r²SCAN predicts that Pd3HgTlSe2 (space group R-3m) has a net magnetization of 0.0 Bohr magnetons per atom.
Boltzmann equation in PET-MAD, on a structure that the potential relaxed and DFT didn't predicts that BaHgTe2 (space group Pnma) (temperature: 300) has a mean LTC at 300 K (phonon Boltzmann equation, machine-learned force field) of 0.69 W m⁻¹ K⁻¹, a BTE-calculated κ_latt in the direction of easiest heat flow at 300 K (ML interatomic potential) of 1.00 W m⁻¹ K⁻¹, a lattice thermal conductivity along the least conductive direction at 300 K (BTE, machine-learned potential) of 0.49 W m⁻¹ K⁻¹, a ratio of κ_L along the most conductive direction to that along the least conductive at 300 K (Boltzmann transport, ML interatomic potential) of 2.04, an isotropic average of κ_l at 300 K in the absence of isotopic disorder (MLFF-based Boltzmann transport calculation) of 0.70 W m⁻¹ K⁻¹ and an average fractional linewidth Γ/ω at T = 300 K from the phonon BTE with an ML potential of 3.9 %.
r2SCAN+rVV10 gives MgIn2Se4 (space group R-3m) an E_form of -0.9 eV per atom.
r2SCAN+rVV10 gives SrHI (space group P4/nmm) a crystallographic density D_x of 4.61 g/cm³, a formation energy with respect to competing phases of -45 meV per atom and an E_coh of 3.30 eV per atom. When it is measured, the density is 4.43 g/cm³ (PbClF type, 298 K).